{"compound": "triclinic SnWTe2Se2", "space_group": "P-1, triclinic", "method": "PET-OMAD-S (machine-learned potential)", "formation enthalpy [eV per atom]": -0.13}